Simulation summary

Crystal	Symmetry	System	Functional	Remark	Result
amorphous-phase InGaZnO4	-	Ga atom (bonded to 5 O; 2.94 Å from the defect) at interstitial H (charge +1; as a hydroxyl; nearest metals Ga at 2.5 Å, In at 2.6 Å, In at 2.7 Å, In at 2.9 Å and Ga at 2.9 Å)	LAK on r2SCAN geometries	such values missed their lab check; a learned potential made the glass; includes a lasting rearrangement of the glass; the sign means little, as η is near 1	⁷¹Ga quadrupole coupling C_Q (eQV_zz/h) -10.5 MHz
the gas-phase abstraction MoCl4 + SiH3 → MoCl3 + SiH3Cl	-	-	ωB97X-D3(BJ)	-	internuclear separation of the reacting Mo–Cl bond in the first reactant 2.22 Å; Mayer's bond order for the reacting molybdenum-chlorine bond in the first-listed reactant 1.12; q_Hirshfeld(Mo) in the first reactant 0.61 e
HF/InP(110) (0.7 molecules nm⁻² adsorbed on the clean surface)	-	A = 1.47 nm² per surface cell	r2SCAN+rVV10	from a provisional projection	mean H-P ICOHP for added H bonded to 1 P -6.45 eV; mean H-P bond order (ICOBI) for added H bonded to 1 P 0.96
second activated complex formed when an aqueous HF2⁻ ion cleaves the silicon–germanium bond of the SiGe model compound Si(GeH3)3-GeH3	-	3 further explicit waters, etchant at 1 mol/L, associative path; at this point: Si-Ge breaks	ωB97M-V/SMD//B3LYP-D4	-	Si-Ge Wiberg bond order (bond to the leaving group) 0.05; central Si atomic charge (IAO) 0.63 e; IAO charge on the leaving Ge -0.39 e
clean Ru(0001) surface	-	reaction thiophene → C4H3S* + H* (by C-H scission), A = 1.01 nm², P = 10 Pa	transition-state theory on r2SCAN+rVV10	this method missed its lab check on sticking probabilities; assumes that the H is carried off; with estimated vibrations	log10 of the net rate per site in s⁻¹ at 150 °C, ignoring competing reactions 4.2; log10 of the net rate per site in s⁻¹ at 250 °C, ignoring competing reactions 4.4; log10 of the net rate per site in s⁻¹ at 350 °C, ignoring competing reactions 4.4; log10 of the net rate per site in s⁻¹ at 450 °C, ignoring competing reactions 4.3
gaseous CHF2CHF	-	name: 1,2,2-trifluoroethyl radical	ωB97M-V//ωB97X-D3(BJ)	not checked against measurements	vertical IP 9.83 eV; VEA 0.40 eV; adiabatic electron affinity (anion is a weakly bound complex of fragments) 1.87 eV; VDE (fragmented anion, loosely held together) 4.50 eV
4H-SiC	-	V_C–F_C, 4H polytype, charge 0, spin 1/2, on the quasi-cubic site of C and the quasi-cubic site of C, about C1 symmetry, nucleus: F with 2 Si at 1.80 to 1.86 Å, part of the defect, 2.57 Å from the atom with the most spin	HSE06	-	Voronoi spin population of the atom 0.101 electrons; s-projected spin magnetization within the atom's PAW sphere 0.012 electrons; site-projected net spin of p character (PAW sphere) 0.017 electrons
bixbyite In2O3	-	point defect La_In, substitutional on Wyckoff site 24d with 6 oxygen atoms around it at a mean 2.19 Å, each species in equilibrium with its pure element	HSE06	a hybrid suits this metal reservoir poorly; not checked against measurements	formation energy (E_F = E_g/2) -3.86 eV; energetically most favorable charge state, Fermi level halfway between VBM and CBM 0.00 e; formation energy E_f of the defect with charge +2 for a Fermi level at the top of the valence band -4.59 eV; formation energy E_f of the defect with charge 0 for a Fermi level at the top of the valence band -3.86 eV
two-atom system of uncharged Hf and Pt in free space	-	lowest electronic state found, relative to the separated-atom limit	scalar-relativistic r2SCAN	not checked against measurements; lacks spin-orbit coupling, which matters here	interatomic potential energy U(r) at r = 1.1 Å 169.8 eV; interatomic potential energy U(r) at r = 1.2 Å 103.0 eV; interatomic potential energy U(r) at r = 1.3 Å 61.95 eV; interatomic potential energy U(r) at r = 1.4 Å 36.33 eV; interatomic potential energy U(r) at r = 1.5 Å 20.01 eV; interatomic potential energy U(r) at r = 1.6 Å 9.686 eV
aqueous [Ti(H2O)6]³⁺	-	octahedral, doublet	ωB97M-V/SMD//B3LYP-D4 with no outer waters	-	ε_HOMO -10.042 eV; LUMO energy (may be a diffuse state) -0.329 eV; continuum-model energy of solvation -1933.4 kJ mol⁻¹; electric dipole moment μ (centre-of-mass origin) 1.30 D
Al(CH3)2F adsorbed on IrAl(110) exposing both Al and Ir atoms	-	-	detailed balance with unit sticking on optB88-vdW//rev-vdW-DF2	the same calculation in rev-vdW-DF2 missed its lab check on binding energies	log10 k_des(200 °C) in s⁻¹ -1.9; log10 k_des(300 °C) in s⁻¹ 1.6; log10 k_des(400 °C) in s⁻¹ 4.1
reaction RuF(NH2)(g) + e⁻ → Ru(NH2)⁺(g) + F⁻(g) + e⁻	-	-	CCSD(T)//ωB97X-D3(BJ)	not checked against measurements	thermochemical onset at 0 K 9.05 eV
reaction acac* → CH3C(CH)O* + CH3CO* on Mo(110)	-	acac: acetylacetonate	RPBE//rev-vdW-DF2	not checked against measurements	reaction energy E_rxn, non-interacting separate adsorbates -0.47 eV
AlMe2Cl adsorbed on α-cristobalite SiO2(101) with 4.9 F per nm²	-	non-dissociative adsorption, θ = 0.61 nm⁻²	RPA+rSE@PBEsol//r2SCAN+rVV10	not checked against measurements; counts from the monomer, though the vapour can be largely dimers	ΔE_ads (negative means binding) -0.56 eV
NiAl(110) (clean surface)	-	surface Al atom (bonded to 6 Ni and 4 Al, and to Cl of the adsorbate; level with the adsorbate-free surface's top heavy atom) beside reacted SiMeCl3 (split into CH3Cl2Si (on Ni) and Cl (on Al and Ni)), surface coverage 1.08 nm⁻²	r2SCAN ΔSCF on r2SCAN+rVV10 geometries	its lab check passed, but had no case like this; other products may be lower	Al 2p3/2 relative binding energy (substrate line set to zero) 0.51 eV; Al 2p3/2 BE shift from the substrate line (initial-state part only) 0.60 eV; final-state (screening) contribution to the Al 2p3/2 binding energy shift from the substrate line -0.09 eV
Si–O bond cleavage in Si(OH)F2-OSiH3 (a cluster model of SiO2) by H3PO4 together with H3O⁺ in aqueous solution	-	3 more waters included explicitly, 1 mol dm⁻³ etchant with its components already associated, proceeds associatively	ωB97M-V/C-PCM//B3LYP-D4	this method missed its lab check	ΔG of the product complex vs. separated reactants (25 °C) 39.6 kJ mol⁻¹
ZB GaAs	-	H_i–Si_Ga, charge 0, C3v symmetry, local vibrational mode: the 3rd highest of 3, 2-fold degenerate	RPBE at r2SCAN's lattice	-	harmonic frequency calculated in the 64-atom host supercell with one k-point 394 cm⁻¹
ring opening of adsorbed cyclo[CCCHCHCH] to adsorbed CCHCHCHC on Si-terminated TaSi2(10-12)	-	-	harmonic transition-state theory on optB88-vdW//rev-vdW-DF2	the same calculation in rev-vdW-DF2 missed its lab check on barriers	log10 of the reverse rate constant in s⁻¹ at 300 °C 4.1
cubic Y2O3	Ia-3	vacancy of O, charge +1, spin 1/2, about C1 symmetry, nucleus: O with 4 Y at 2.21 to 2.37 Å, 2.21 Å from the atom with the most spin	PBEsol on HSE06 geometries	-	isotropic ¹⁷O HFCC -10.9 MHz; anisotropic ¹⁷O hyperfine coupling constant b (A∥ = a + 2b) -2.84 MHz; C_Q(¹⁷O) 0.82 MHz; Voronoi spin population of the atom 0.048 electrons
gaseous CoBr3	-	-	PBE0-D3(BJ)	-	Co-Br bond distance, center to ligand 2.223 Å; IAO atomic charge at the Co center 1.24 e; Q_Bader of the central Co 1.17 e
a-InGaZnO (In:Ga:Zn = 2:1:1)	-	O atom (bonded to 2 In and 2 Zn at 1.92 to 2.17 Å), defect-free quenched configuration #3	LAK on r2SCAN geometries	such values missed their lab check; a learned potential made the glass	¹⁷O QCC (C_Q) 0.75 MHz
amorphous SiO2 containing one OH for every six silicon atoms (simulated as Si36O75H6)	-	reaction Si-O + H2O → Si-OH + H-O of one molecule with one Si-O bond, attack on the Si of an SiO4 unit at one 1.64 Å bond chosen for a low saddle point, leaving O shared by 2 Si with a bridging angle of 120°	r2SCAN on r2SCAN+rVV10 geometries	not checked against measurements; the glass is a bond-switching model	energy of the molecular precursor state relative to the gas-phase molecule plus the empty glass -0.38 eV
amorphous In-Ga oxide (In:Ga = 1:5)	-	O atom (bonded to 3 Ga; 3.76 Å from the defect) at interstitial H (charge -1; as a hydroxyl; nearest metals Ga at 2.4 Å, Ga at 2.7 Å, In at 2.7 Å, Ga at 2.9 Å and Ga at 3.6 Å)	HSE06 on r2SCAN geometries	such values missed their lab check; a learned potential made the glass; metals trap two of the electrons, and in HSE06 such forms are almost never as stable as charge +1; includes a lasting rearrangement of the glass	¹⁷O QCC (C_Q) 5.38 MHz
gas-phase dissociation SnMe2(vinyl) → SnMe(vinyl) + CH3	-	-	B2GP-PLYP-D3(BJ)//ωB97X-D3(BJ)	not checked against measurements	D_0 1.49 eV